First-principles data

formula  space group  system  method  result
CB4Cl6O  R3m  -  B1WC  calculated E_g^dir 5.436 eV
Al8P5As3  Amm2  on the lattice of Al8P5Sb3  DFT-HSE06  calculated E_g^dir 2.271 eV; harmonic average of the effective mass of holes over crystal directions 0.293 m_e; Voigt–Reuss–Hill shear modulus 45.95 GPa; Hill-averaged Young's modulus 108.3 GPa; Poisson's ratio ν_H in the Hill approximation 0.179; polycrystalline P-wave velocity 6.683 km s⁻¹
LaAu2InO4  C2/m  -  evGW0@PBEsol  calculated E_g^dir 2.752 eV
NaScS2  R-3m  +3% uniaxial strain along [11-20], other dimensions held  DD-r²SCANH  calculated E_g^dir 3.902 eV
C22H32Se4  P-1  -  PBEsol+D3(BJ)  calculated E_g^dir 1.435 eV
Cd2AlBiO6  R3  -  r²SCAN0  calculated E_g^dir 3.049 eV
NaCdF3  R3c  -  DFT-HSE06  calculated E_g^dir 5.524 eV; median optical transition energy E_med 15.06 eV
NaAuO2  Cmcm  +3% uniaxial strain along [010]  HSE06@PBE  calculated E_g^dir 3.422 eV